Compound & Space group & System & Functional & Remark & Result \\
\hline
Zr₃RhNi₂Ga₃(101̄0) surface & P6̄2m, no. 189 & t_film = 12.0 Å & GGA-PBEsol & - & calculated energy gap 0.0 eV \\
Ta2NbNi3Al6 & Cm & neutral Al vacancy (site 4 of 6), 36-atom cell, from the pure elements & LAK & doubtful: it includes the strain energy of another functional's geometry & formation energy 2.5 eV \\